GFN1-xTB (tight binding) run on Ga2InP3 (space group Imm2, #44), at a pressure of 1 GPa finished: bulk modulus = 77 GPa